Calculated properties

GGA-PBE gives a neutral H interstitial in BN (space group Cmc21) (under +1.6% of biaxial strain in the (11-20) plane, 32-atom cell) a total magnetization of the cell of 1 μB and a largest single-site spin moment (m$_{max}$) of 0.145 μB. r²SCAN predicts that antimony substituting for carbon (SbC) in alpha-cristobalite-like CO$_{2}$ (12.5% Sb doping) has a total magnetization of the cell of 1 μB and a largest single-site spin moment (m$_{max}$) of 0.257 μB. r²SCAN predicts that a neutral cadmium-on-gallium antisite (CdGa) in spinel CdGa$_{2}$O$_{4}$ (space group Fd$\bar{3}$m, cubic) (28-atom host supercell) has a total magnetization of the cell of 1 μB and a largest single-site spin moment (m$_{max}$) of 0.131 μB. GGA-PBE predicts that a neutral tantalum self-interstitial (Ta$_\text{i}$) in Ba$_{2}$LaTaO$_{6}$ (space group R$\bar{3}$, rhombohedral) (30-atom host supercell) has a total magnetization of the cell of 1 μB and a largest single-site spin moment (m$_{max}$) of 0.172 μB. GGA-PBE predicts that nitrogen substituting for oxygen (NO) (next to 1 Al, 1 Cd and 2 In) in CdInAlO$_{4}$ (space group Imma, orthorhombic) (site fraction 1/16) has a total magnetization of the cell of 0.999 μB and a largest single-site spin moment (m$_{max}$) of 0.408 μB. GGA-PBEsol predicts that iron substituting for gallium (FeGa) (site 1 of 3) in Ga$_{5}$AlN$_{6}$ (space group R3, rhombohedral) (10% Fe doping) has a total magnetization of the cell of 5 μB and a largest single-site spin moment (m$_{max}$) of 3.429 μB. GGA-PBEsol gives a neutral Li vacancy in Li2SbNbO6 (space group R-3) (40-atom cell) a total magnetization of the cell of 1 μB and a largest single-site spin moment (m$_{max}$) of 0.101 μB. GGA-PBE gives carbon substituting for nitrogen (CN) in GeSi$_{2}$N$_{4}$ (space group I$\bar{4}$2d, tetragonal) (site fraction 1/16) a total magnetization of the cell of 1 μB and a largest single-site spin moment (m$_{max}$) of 0.387 μB. LDA+U gives phosphorus substituting for oxygen (P$_\text{O}$) (site 1 of 3) in Cd$_{2}$V$_{2}$O$_{7}$ (space group C2/m, monoclinic) (site fraction 1/21) a total magnetization of the cell of 1 μB and a largest single-site spin moment (m$_{max}$) of 0.657 μB. PBE+D3(BJ) predicts that a neutral potassium-on-magnesium antisite (KMg) in ordered Rb$_{0.5}$K$_{0.5}$MgF$_{3}$ (space group P4/mmm, tetragonal) (30-atom host supercell) has a total magnetization of the cell of 0.998 μB and a largest single-site spin moment (m$_{max}$) of 0.132 μB. r²SCAN gives bismuth substituting for tin (BiSn) in a sheet of SnSe$_{2}$ (25% Bi doping) (remark: doubtful) a total magnetization of the cell of 0.125 μB and a largest single-site spin moment (m$_{max}$) of 0.013 μB. GGA-PBE gives Pb substituting for Ga (next to 1 In and 3 Se) in In2Ga2SSe3 (space group P3m1) (under +1% of biaxial strain in the (0001) plane (on the ordered crystal's own axes), 1 in 8) (remark: doubtful: the moment doesn't fit the electron count, so bands are partly filled on this k-mesh) a total magnetization of the cell of 0.541 μB and a largest single-site spin moment (m$_{max}$) of 0.053 μB. PBE+D3 gives gallium substituting for zinc (GaZn) in γ-ZnCl$_{2}$ (site fraction 1/8) (remark: doubtful) a total magnetization of the cell of 0.087 μB and a largest single-site spin moment (m$_{max}$) of 0.035 μB. r²SCAN gives a neutral vacancy on the lithium sublattice (VLi) in Li$_{2}$MgMn$_{3}$O$_{8}$ (space group R$\bar{3}$m, rhombohedral) (28-atom host supercell) a total magnetization of the cell of 17 μB and a largest single-site spin moment (m$_{max}$) of 2.854 μB. r2SCAN+D3(BJ)-ATM gives a neutral H interstitial in Cs5RbCl6 (space group P-3m1) (36-atom cell) a total magnetization of the cell of 1 μB and a largest single-site spin moment (m$_{max}$) of 0.800 μB. GGA-PBEsol predicts that lead substituting for indium (PbIn) in KInTe$_{2}$ (space group I4/mcm, tetragonal) (site fraction 1/8) (remark: doubtful) has a total magnetization of the cell of 0.494 μB and a largest single-site spin moment (m$_{max}$) of 0.045 μB.